Simulation summary

a fit to the RPA's screening (on r²SCAN's bands) gives tetragonal LiY₂AgTe₄ (P-4) an inverse screening length of 1.19 Å⁻¹.
a fit to the RPA's screening (on r²SCAN's bands) gives orthorhombic WO₃ (Pnma) an inverse screening length of 1.36 Å⁻¹.